Computed values

When O3SiZn in Ibam, #72 is calculated with r2SCAN, the lattice parameter a is 9.358 Å, the b-axis lattice constant is 10.86 Å and the lattice parameter c is 5.475 Å.